Computed values

compound & system & theory & remark & Rh 3d5/2 binding energy (referenced to the Fermi level, calibrated to one measured line) [eV] & Rh 3d5/2 relative binding energy (substrate line set to zero) [eV] & Rh 3d5/2 initial-state shift vs. the substrate line [eV] & Rh 3d5/2 core-level shift from the substrate line (final-state part only) [eV] \\
\hline
clean Rh(111) surface & surface Rh atom (bonded to 9 Rh, and to Ga of the adsorbate; level with the adsorbate-free surface's top heavy atom; one of 2 alike) beside reacted GaEt3 (split into C2H5Ga (on Rh) and 2 × C2H5 (on Rh)), surface coverage 1.01 nm⁻² & r²SCAN ΔSCF on r²SCAN+rVV10 geometries & its lab check passed, but had no case like this; other products may be lower & 306.88 & -0.34 & -0.48 & 0.14 \\